r2SCAN predicts that a titanium dopant on an yttrium site (Ti_Y) in monoclinic YAl₃N₄ (No. 8) (an ordered alloy) has a Ti–N nearest-neighbour bond length for charge 0 of 1.95 Å and a Ti displacement from the ideal lattice site, charge state 0 of 0.01 Å.